Simulation summary

| Crystal | Symmetry | System | Functional | Remark | Highest optical phonon frequency at Γ [cm⁻¹] | measured |
|---|---|---|---|---|---|---|
| CdBr<sub>2</sub> | P3m1 | - | rVV10 | without LO-TO splitting | 174 | - |
| Ag<sub>2</sub>AlBS<sub>4</sub> | I-4 | ε<sub>biax</sub> = +0.75% in the (001) plane | DFT-r2SCAN | without LO-TO splitting | 602 | - |
| RuPt<sub>2</sub>CuAl<sub>2</sub> | P-4m2 | - | DFT-HSE06 | without LO-TO splitting | 342 | - |
| TaIr<sub>3</sub> | P6<sub>3</sub>/mmc | - | DFT-HSE06 | without LO-TO splitting | 217 | - |
| antifluorite Mg<sub>2</sub>C | - | ε<sub>biax</sub> = +3% in the (001) plane | vdW-DF-cx | without LO-TO splitting | 366 | - |
| Hf<sub>2</sub>GeN | P6<sub>3</sub>/mmc | - | DFT-r2SCAN | without LO-TO splitting | 523 | - |
| PdNi<sub>2</sub>AgSn<sub>2</sub> | Cmmm | - | optB88-vdW | without LO-TO splitting | 233 | - |
| TiO<sub>2</sub>-II | - | +2.4% uniaxial strain parallel to [010] | r2SCAN+D3(BJ)-ATM | without LO-TO splitting | 823 | unstrained TiO2 (rutile, P42/mnm): highest zone-centre phonon 826 cm⁻¹ (B2g, highest Raman-active mode) |
| MgTe | R3m | - | DFT-r2SCAN | without LO-TO splitting | 279 | - |
| AlP | P42/mnm | - | DFT-PBEsol | without LO-TO splitting | 460 | - |
| MgTlAsCl<sub>6</sub> | P312 | - | PET-OMat-S (machine-learned potential) | without LO-TO splitting | 292 | - |
| CoCu<sub>2</sub>In<sub>2</sub> | P3m1 | at 16 GPa | DFT-PBEsol | without LO-TO splitting | 278 | - |